Computed values

formula	symmetry	functional	result
AgSe₆Sn₃	#146	r2SCAN+rVV10	average volume of silver atoms by Bader partitioning 23.2 Å^3; average volume of tin atoms by Bader partitioning 18.6 Å^3; average volume of selenium atoms by Bader partitioning 29.9 Å^3
Al₆Ge₅	#167	DFT (r2SCAN)	average volume of aluminum atoms by Bader partitioning 9.7 Å^3; average volume of germanium atoms by Bader partitioning 32.6 Å^3
IrPtTe₆	#148	r2SCAN+rVV10	average volume of platinum atoms by Bader partitioning 21.2 Å^3; average volume of iridium atoms by Bader partitioning 20.4 Å^3; average volume of tellurium atoms by Bader partitioning 26.7 Å^3
C₁₆H₁₉BrN₂O	#2	r2SCAN+rVV10	average volume of carbon atoms by Bader partitioning 8.9 Å^3; average volume of hydrogen atoms by Bader partitioning 6.4 Å^3; average volume of oxygen atoms by Bader partitioning 17.3 Å^3; average volume of nitrogen atoms by Bader partitioning 10.6 Å^3; average volume of bromine atoms by Bader partitioning 34.5 Å^3